Computed values

r²SCAN+U run on RbCe(SO4)2·H2O in P21/c finished: saturation magnetic polarisation Js = 0.057 T
r²SCAN run on Ag₅F₈ in C2/m finished: saturation magnetic polarisation Js = 0.058 T, P(EF) = -100 %
r²SCAN run on CsMnHfS₃ in Cmcm finished: saturation magnetic polarisation Js = 0.31 T, P(EF) = -100 %
r²SCAN run on Na2U2VS6 in C2/m finished: saturation magnetic polarisation Js = 0.31 T, P(EF) = 100 %
r²SCAN run on Fe₂Ir₄GaAl in P4/mmm finished: saturation magnetic polarisation Js = 0.98 T, P(EF) = -72 %
r²SCAN+U+rVV10 run on C₁₀H₂₂CoN₄O₁₆P₄ in P1̄ finished: saturation magnetic polarisation Js = 0.068 T
r²SCAN run on RuAuZn₂ in P4/mmm finished: saturation magnetic polarisation Js = 0.053 T, P(EF) = -24 %
r²SCAN run on Hf₃Co₄Ge₂Si₂ in Immm finished: saturation magnetic polarisation Js = 0.15 T, P(EF) = 1 %
r²SCAN run on Ni₅RhPt₄ in P4/mmm finished: saturation magnetic polarisation Js = 0.63 T, P(EF) = -59 %
r²SCAN run on KGdP₄O₁₂ in C2/c finished: saturation magnetic polarisation Js = 0.34 T
r²SCAN run on Ni₃Cu in R3̄m finished: saturation magnetic polarisation Js = 0.43 T, P(EF) = -66 %
r²SCAN run on Ba₄ZnSn in C2/c finished: saturation magnetic polarisation Js = 0.041 T, P(EF) = -38 %
r²SCAN+rVV10 run on Na2Pa2PuSe6 in C2/m finished: saturation magnetic polarisation Js = 0.30 T, P(EF) = 100 %
r²SCAN+rVV10 run on Cs₂Pu₃S₆ in C2/m finished: saturation magnetic polarisation Js = 0.46 T
r²SCAN run on NpIr₃B₂ in P6/mmm finished: saturation magnetic polarisation Js = 0.55 T, P(EF) = 16 %
r²SCAN run on Ni2Pd5Au2 in P-1 finished: saturation magnetic polarisation Js = 0.27 T, P(EF) = -53 %